optB86b-vdW run on FeVCl6, two-dimensional (2D) nanosheet finished: electron work function = 6.3 eV
DFT-LDA run on Ni3CoSi8 in R-3m finished: DOS near E_F (about ±0.4 eV) = 0.229 states/eV per atom